Formula & Space group & Theory & Real part ε1 of the complex permittivity for 633 nm light & Imaginary permittivity ε″ at 633 nm \\
\hline
Pt₅Cu₂Sn & Pbam, #55 & r2SCAN & -13 & 22 \\
EuNi12B6 & R-3m & r2SCAN & -5.8 & 17 \\
ordered Ta₂Ge₀.₅Si₀.₅ & P4/mcc, #124 & r2SCAN & 7.0 & 21 \\
AgSF & P1̄, #2 & r2SCAN & 2.5 & 6.3 \\
ordered BaMg₀.₅Zn₁.₅Ga₂ & P4̄m2, #115 & r2SCAN & -0.06 & 15 \\
Ni₂₀Ga₃B₆ & Fm3̄m, #225 & r2SCAN & -5.7 & 19 \\
Y₃Pd₄Sn₄ & Immm, #71 & r2SCAN & -1.5 & 15 \\
W3B2 & P4/mbm & r2SCAN & -16 & 25 \\
EuCo₂P₂ & I4/mmm, #139 & r2SCAN & 0.76 & 11 \\
Ba₂Pd₂Si & Fdd2, #43 & r2SCAN & -5.4 & 18 \\
Nb₂IrGa₃ & P6₃/mmc, #194 & r2SCAN & 5.4 & 22 \\
PaCu₄Si₃ & P4/mmm, #123 & r2SCAN & -2.4 & 24 \\